First-principles data

Calculations on boron nitride (Fmm2, orthorhombic) with r2SCAN yield an electron effective mass m* of 0.47 m_0.
Calculations on cristobalite-type boron orthophosphate (I-4, tetragonal) with mBJ yield an electron effective mass m* of 0.68 m_0.
With PBEsol, we obtain for Au2S (Pn-3m) (at 4 GPa) an electron effective mass m* of 0.16 m_0.
Calculations on half-Heusler RhTiSb (F-43m, cubic) with LDA yield an electron effective mass m* of 0.61 m_0.
With PBE, we obtain for Al$_2$PSb (P-4m2, tetragonal) an electron effective mass m* of 0.19 m_0.
Calculations on CaNaAs (P4/nmm, tetragonal) with PBEsol yield an electron effective mass m* of 0.19 m_0.
With PBEsol, we obtain for CuYO$_2$ (R-3m, rhombohedral) (cell parameters taken from LaCuO$_2$) (remark: doubtful) an electron effective mass m* of 0.78 m_0.
Calculations on rock-salt barium monoselenide (Fm-3m, cubic) (at p = 1.5 GPa) with WC yield an electron effective mass m* of 0.38 m_0.
With PBE, we obtain for 6H-SiC (P63mc) (+3% uniaxial strain along [0001]) an electron effective mass m* of 0.67 m_0. Experimentally, unstrained SiC (6H, P63mc) has an electron mass of 0.69 m_e.
With TASK, we obtain for ZrSiC$_2$ (P3m1, trigonal) (remark: doubtful) an electron effective mass m* of 0.26 m_0.
Calculations on AlGaN$_2$ (P3m1, trigonal) with PBE+D3 yield an electron effective mass m* of 0.23 m_0.
Calculations on Al$_2$InPAs$_2$ (I-4m2, tetragonal) (biaxially strained by +1.5% in the (001) plane) with r2SCAN yield an electron effective mass m* of 0.15 m_0.
Calculations on AlInN$_2$ (R-3m, rhombohedral) with PBE yield an electron effective mass m* of 0.24 m_0.
With PBE, we obtain for magnesium telluride (F-43m, cubic) an electron effective mass m* of 0.17 m_0.
Calculations on antifluorite dilithium selenide (-1.6% [001] uniaxial strain) with PBEsol yield an electron effective mass m* of 0.37 m_0.
With rev-vdW-DF2, we obtain for potassium tetrafluoropalladate(II) (P4/mmm, tetragonal) (remark: doubtful) an electron effective mass m* of 2.39 m_0.
With PBE, we obtain for rock-salt barium monosulfide an electron effective mass m* of 0.44 m_0.
Calculations on trilithium antimonide (Fm-3m, cubic) (+0.8% [110] uniaxial strain) with PBEsol+D3 yield an electron effective mass m* of 0.36 m_0.
Calculations on ZnCdSnTe$_3$ (P3m1, trigonal) with PBEsol+D3(BJ) yield an electron effective mass m* of 0.42 m_0.
With AM05, we obtain for magnesium orthogermanate (Fd-3m, cubic) (biaxially strained by +2.25% in the (001) plane) an electron effective mass m* of 0.30 m_0.
Calculations on GaY$_2$ScN$_4$ (R-3m, rhombohedral) with LDA yield an electron effective mass m* of 0.30 m_0.
With GLLB-SC, we obtain for KO$_3$Br (R3m, rhombohedral) an electron effective mass m* of 0.74 m_0.
Calculations on AlIn$_2$N$_3$ (Imm2, orthorhombic) with PBEsol yield an electron effective mass m* of 0.09 m_0.
Calculations on GaSc$_2$N$_3$ (I4/mmm, tetragonal) (-3% [001] uniaxial strain) with PBE yield an electron effective mass m* of 0.26 m_0.